Simulation summary

At the PBEsol on r²SCAN geometries level, the model's 14 Pt atoms bonded to nine Pt and one Zr in the electrode in a stack of amorphous ZrO2 between Pt(111) electrodes (remark: atoms' shifts narrowly missed their lab check; one small model of the interface) shows an avg. Pt 4f ΔBE (initial state, vs. electrode-interior avg.) of -0.40 eV, a min. initial-state Pt 4f BE shift vs. the mean BE inside the electrode of -0.47 eV and a highest initial-state Pt 4f chemical shift referenced to the mean peak position inside the electrode of -0.24 eV.